First-principles data

Q: What does optB88-vdW//rev-vdW-DF2 give for atomic Al adsorbed on Al/Ru-terminated RuAl(110) (remark: the same calculation in rev-vdW-DF2 missed its lab check)?
A: The formation energy with solid elemental Al as reference is -0.93 eV.

Q: What does r2SCAN+rVV10//rev-vdW-DF2 give for AlClF2* → AlF2* + Cl* on D0₂₃-ZrAl3(110), Al-terminated (remark: the same calculation in rev-vdW-DF2 missed its lab check)?
A: The energy barrier for the surface reaction from the adsorbed initial state is 0.37 eV and the energy of the activated complex relative to the reactant in the gas phase is -2.19 eV.

Q: What does transition-state theory on r2SCAN+rVV10 with PBEsol's prefactor give for a lone Ag adatom at a square-microfaceted A step on Hf(0001) (remark: this method missed its lab check on barriers; the slab's magnetism may be an artefact; the prefactor is assumed, and may be tenfold off)?
A: The Γ_ex per path for step descent at 25 °C is 1.3e-07 s⁻¹, the Γ_ex per path for step descent at 100 °C is 0.00085 s⁻¹, the Γ_ex per path for step descent at 250 °C is 20 s⁻¹ and the Γ_ex per path for step descent at 400 °C is 5200 s⁻¹.

Q: What does DD-PBE0 on HSE06 geometries give for the V_O-La_Hf associate in HfO2 [Pca21] (charge 0, spin 1/2, on the O site with 3 Hf at a mean 2.10 Å, about C1 symmetry, nucleus: Hf with 6 O at 2.04 to 2.20 Å, with the most spin) (remark: the electron may be partly the host's own)?
A: The Voronoi spin population of the atom is 0.263 electrons.